DFT results

- PbInRh3S2 (No. 166): DFT-r2SCAN plasma energy ħω_p (r2SCAN) 1.99 eV, 300 K resistivity of 8-nm-wide square nanowires calculated with the r²SCAN functional 108.2 μΩ·cm, Ziman resistivity ρe-ph at T = 77 K (r²SCAN) 14.02 μΩ·cm, r2SCAN phonon-limited TCR at 300 K 0.36 % per K, Drude relaxation time at 300 K 16.0 fs, resistivity ratio of the least conductive to the most conductive direction at the r2SCAN level 2.19
- AgCaAs (No. 189): DFT-HSE06 magnetic moment per atom 0.00 μB per atom